Simulation summary

CaMnRuSi2 (I-4m2, #119), germanium substitutional on silicon, 1 in every 10 substituted
functional: r2SCAN
substitution energy: 0.2 eV

Sc4Rh2CoZn (R-3m, #166), iridium substitutional on rhodium, 1 in every 8 substituted
functional: r2SCAN+rVV10
substitution energy: -0.3 eV

ScZr4 (C2/m, #12), titanium substitutional on zirconium, 1 in every 24 substituted
functional: MACE-MPA-0 (machine-learned potential)
substitution energy: 0.2 eV

epsilon-cobalt monosilicide, rhodium substitutional on silicon, 1 in every 16 substituted
functional: TM
remark: doubtful: it includes the strain energy of another functional's geometry
substitution energy: 2.8 eV

CaCu4As2 (R-3m, #166), zinc substitutional on copper (next to 4 As and 6 Cu), 1 in every 16 substituted
functional: PBEsol
substitution energy: 0.1 eV

Ga3P2As (P3m1, #156), tin substitutional on gallium (site 2 of 6), 1 in every 24 substituted
functional: PBEsol+D3(BJ)
remark: doubtful: it includes the strain energy of another functional's geometry
substitution energy: 1.4 eV

SrRu2O6 (P-31m, #162), osmium substitutional on ruthenium, 1 in every 6 substituted
functional: HSE06
remark: doubtful: it includes the strain energy of another functional's geometry
substitution energy: -2.7 eV

NbRhCuIn (F-43m), V substituting for Nb, 1 in 8
functional: TM
remark: doubtful: it includes the strain energy of another functional's geometry
substitution energy: 0.6 eV

chalcopyrite zinc silicon arsenide, selenium substitutional on zinc, 1 in every 10 substituted
functional: r2SCAN+rVV10
substitution energy: 2.8 eV

Mg2HfPd9 (P4/mmm, #123), zinc substitutional on magnesium, 1 in every 4 substituted
functional: r2SCAN+SOC
substitution energy: 0.6 eV

Hg5S2Te3 (I-4m2, #119), iodine substitutional on sulfur, 1 in every 10 substituted
functional: MACE-MPA-0 (machine-learned potential)
substitution energy: -0.6 eV

ZrMo2VS8 (Imm2, #44), scandium substitutional on molybdenum, 1 in every 4 substituted
functional: PBEsol
remark: doubtful: it includes the strain energy of another functional's geometry
substitution energy: 0.2 eV

Cu2CdSiS4 (Pmn2_1, #31), zirconium substitutional on cadmium, 1 in every 4 substituted
functional: r2SCAN
substitution energy: 0.3 eV

Ru3Pt4NiAl4 (Cm), Au substituting for Pt (next to 3 Al and 5 Ru), 1 in 12
functional: r2SCAN
substitution energy: 0.9 eV

Fe5Si (P4/mmm, #123), germanium substitutional on silicon, 1 in every 4 substituted
functional: r2SCAN
remark: doubtful: it includes the strain energy of another functional's geometry
substitution energy: 0.8 eV

Cs2ThCl6 (Fm-3m, #225), potassium substitutional on cesium, 1 in every 8 substituted
functional: HSE06
remark: doubtful: it includes the strain energy of another functional's geometry
substitution energy: 0.5 eV

Au12Ge (Im-3), Pd substituting for Au, 1 in 24
functional: PET-OMat-S (machine-learned potential)
substitution energy: -0.4 eV

AgIn5S4Se4 (P-42m), N substituting for Se, 1 in 8
functional: HSE06
remark: doubtful: it includes the strain energy of another functional's geometry
substitution energy: 3.4 eV

Rh2ZnSn4 (R-3m), Ga substituting for Zn, 1 in 4
functional: LDA
remark: doubtful: it includes the strain energy of another functional's geometry
substitution energy: -0.3 eV

Cs2PdSb2 (C2/c, #15), silver substitutional on palladium, 1 in every 6 substituted
functional: MACE-MPA-0 (machine-learned potential)
substitution energy: 0.9 eV

BaMgZn2Ga2 (P-3m1, #164), aluminum substitutional on zinc, 1 in every 18 substituted
functional: SevenNet-0 (machine-learned potential)
substitution energy: 0.0 eV

Ca3MgO4 (Pmmm, #47), zinc substitutional on magnesium, 1 in every 4 substituted
functional: HSE06
remark: doubtful: it includes the strain energy of another functional's geometry
substitution energy: 2.5 eV

Pb5Sn2Se2Te5 (Cm, #8), aluminum substitutional on tin (next to 3 Se and 3 Te), 1 in every 6 substituted
functional: optB88-vdW
remark: doubtful: it includes the strain energy of another functional's geometry
substitution energy: 0.4 eV

Sr3Fe3Si2NbO14 (P321, #150), antimony substitutional on silicon, 1 in every 6 substituted
functional: BEEF-vdW
remark: not the ground state; doubtful: it includes the strain energy of another functional's geometry
substitution energy: 5.7 eV